Calculated properties

B$_{3}$N$_{2}$Sb (C2/m) by LDA → heat of formation -0.6 eV atom⁻¹
Ga4Te3Se (P-3m1), P-3m1 order with 17% unlike pairs by r2SCAN+D3(BJ) → heat of formation -0.5 eV atom⁻¹